Calculated properties

## Pbcn Hf0.5Zr0.5O2 (100) slab in vacuum (6 cation layers), -3% equibiaxial strain, adsorbate-free, plane-by-plane Hf/Zr alternation, hkl relative to a 4.9 × 5.7 × 5.2 Å cell
HSE06 on r²SCAN+rVV10 geometries results
remark: not checked against measurements; it may have no barrier to the lower form; only metastable; the k-mesh can miss a band edge
electron affinity (from the bulk band edge, face with the higher vacuum level): 2.40 eV
electron affinity (from the bulk band edge, face with the lower vacuum level): 2.14 eV

## isolated HfO2(010) slab of 6 cation layers cleaved from the bulk polar orthorhombic Pmn21 phase, top and bottom surfaces each with 1 H2O added per 26 Å², Miller indices of the 3.4 × 5.1 × 3.8 Å cell
HSE06 on r²SCAN+rVV10 geometries results
remark: not checked against measurements; sensitive to the arrangement of H; the k-mesh can miss a band edge
electron affinity (from the bulk band edge, mean of both faces): 1.60 eV